CdGaSbSe (R3m), (11-20) surface, 6.5 Å film by HISS+SOC -> calculated minimum vertical band gap 1.788 eV
NaAcTe2 (R-3m, rhombohedral) by HSE06 -> calculated largest energy gap near the Fermi level 2.417 eV, calculated ε(lowest unoccupied) − ε(highest occupied) 2.417 eV